When V_{Mo} in 3R-MoTe2 is calculated with r2SCAN+rVV10 with HSE06 band edges (remark: further charges may be stable), the ε(+/0) − E_v is 0.30 eV, the E_c − ε(+/0) is 0.95 eV, the ε(0/-) − E_v is 0.57 eV, the E_c − ε(0/-) is 0.68 eV, the ε(-/2-) − E_v is 0.79 eV and the E_c − ε(-/2-) is 0.45 eV.

We ran HSE06 on the (01-12) surface of KFe3(SeO4)2(OH)6 (R-3m) (ending in O over 3 O, from the bulk band edges) and found that its electron affinity χ is 5.25 eV.

We ran r2SCAN on a dilute Ti solute on Nb's site in monoclinic Nb6C5 (C2/m) (remark: with a chemical potential of -1.28 eV for the replaced atom) and found that its heat of solution with respect to the pure elemental solute is -2.09 eV.

When Cu_{Be} in orthorhombic Be2PN3 (Cmc21, #36) (Δμ at the growth limit of lowest defect ΔH_f) is calculated with r2SCAN with HSE06 band edges, the defect formation energy at the valence band maximum (q = +2) is 1.72 eV, the defect formation energy at the valence band maximum (q = +1) is 1.84 eV, the defect formation energy at the valence band maximum (q = 0) is 3.06 eV, the defect formation energy at the valence band maximum (q = -1) is 5.93 eV, the defect formation energy at the valence band maximum (q = -2) is 12.80 eV and the defect formation energy at the valence band maximum (q = -3) is 18.82 eV.

When the (31-1) facet of monoclinic Ca2Mn3O8 (C2/m, #12) (top layer 2 O, then Mn, from the bulk band edges) is calculated with HSE06, the E_vac − E_VBM is 7.33 eV.

When the (001) surface of CaLa2PtO6 (P21/c) (ending in half a plane of La over O, from the bulk band edges) is calculated with HSE06, the E_vac − E_VBM is 4.15 eV.

We ran r2SCAN with HSE06 band edges on Cl_{F} in monoclinic ZnRhF5 (C2/c, #15) (4e site at (0, 0.12, 0.25), most favorable growth conditions for the defect) and found that its defect formation energy at the valence band maximum (q = 0) is 0.58 eV.

When the (10-11) surface of Cu3MgFe2O8 (R-3m) (ending in Cu over Fe and, on the other side, ending in Fe over 3 O) is calculated with r2SCAN, the γ_avg is 1.63 J/m2 and the azimuthally averaged mean surface stress (tensile > 0) is -0.1 N/m.

When V_{O}[0] in γ-NaFeO2 (O-rich) is calculated with r2SCAN+U, the Δμ_tot is 0.0 μ_B.

When Ge_{i} in cubic PtIn6Ge2O9 (Fm-3m, #225) is calculated with r2SCAN with HSE06 band edges (remark: further charges may be stable), the ε(4+/2+) − E_v is 0.88 eV, the E_c − ε(4+/2+) is 1.66 eV, the ε(2+/0) − E_v is 1.68 eV and the E_c − ε(2+/0) is 0.87 eV.

We ran r2SCAN on V_{C}[0] in cubic Ti2C (C-rich) and found that its E_f is 3.26 eV.

When Sb_{Sn} in cubic SnS2 (Fd-3m, #227) (Δμ at the growth limit of lowest defect ΔH_f) is calculated with r2SCAN with HSE06 band edges, the defect formation energy at the valence band maximum (q = +1) is -1.03 eV and the defect formation energy at the valence band maximum (q = -1) is 2.08 eV.

When the (Be_{Ga}–Sn_{In}) defect complex in CuAu-type In0.5Ga0.5As (chemically ordered alloy) is calculated with HSE06 (remark: Be_Ga–Sn_In(0) can rearrange into a lower defect), the binding energy E_b (energy cost of separating the pair) for E_F at the VBM is 0.27 eV, the binding energy E_b (energy cost of separating the pair) for E_F at midgap is 0.27 eV, the binding energy E_b (energy cost of separating the pair) for E_F at the CBM is 0.27 eV and the binding energy E_b (energy cost of separating the pair) for neutral pair from neutral constituents is 0.89 eV.

When F_{i} in rhombohedral BaGeF6 (R-3m, #166) is calculated with r2SCAN with HSE06 band edges, the ε(+/0) − E_v is 1.27 eV, the E_c − ε(+/0) is 7.29 eV, the ε(0/-) − E_v is 3.34 eV and the E_c − ε(0/-) is 5.23 eV.

We ran r2SCAN+rVV10 on the (0001) facet of rhombohedral HgGa4Sb4Te (R3m, #160) (top layer half a layer of Hg, then Sb, from the bulk band edges) and found that its E_vac − E_VBM is 4.54 eV.

When Ni_{Zr} in rhombohedral Ba6SrZr(BO3)6 (R-3, #148) (Δμ at the growth limit of lowest defect ΔH_f) is calculated with r2SCAN with HSE06 band edges (remark: further charges may be stable), the defect formation energy at the valence band maximum (q = 0) is 0.87 eV, the defect formation energy at the valence band maximum (q = -1) is 2.55 eV, the defect formation energy at the valence band maximum (q = -2) is 4.60 eV, the defect formation energy at the valence band maximum (q = -3) is 9.90 eV and the defect formation energy at the valence band maximum (q = -4) is 15.39 eV.

When V_{P}[0] in monoclinic Sr3P3N7 (P2/c, #13) (2f site (0.5, 0.13, 0.25), under P-rich conditions) is calculated with r2SCAN, the E_f is 7.85 eV.

When the (011) facet of triclinic C10H20CaN2O8S2 (P-1, #2) (top layer O, then 2 H, from the bulk band edges) is calculated with r2SCAN+rVV10, the electron affinity χ is 1.44 eV.

When Mg_{Cu} in tetragonal CuAlBr4 (P-42c, #112) is calculated with HSE06, the ε(+/-) − E_v is 3.11 eV and the E_c − ε(+/-) is 0.88 eV.

When C20H28N8Na2NiO6 (P-1) is calculated with r2SCAN+rVV10, the magnetization M is 0.03 μB per atom.

We ran r2SCAN with HSE06 band edges on Mn on Sb's site in double perovskite Ba2YSbO6 (Fm-3m) and found that its number of unpaired electrons in the -4 charge state is 4.

When interstitial H in Ca9CdO10 (C2/m) (in the growth that favours it most) is calculated with r2SCAN with HSE06 band edges, the defect formation energy at mid-gap is 1.33 eV.

We ran HSE06 on the (130) facet of orthorhombic Sr2ZnAsP (Cmc21, #36) (top layer Sr, then Zn, from the bulk band edges) and found that its E_vac − E_VBM is 3.09 eV.

When the (103) surface of AgCuCdSiTe4 (I-4) (ending in Te over Si, from the bulk band edges) is calculated with HSE06, the electron affinity χ is 4.14 eV.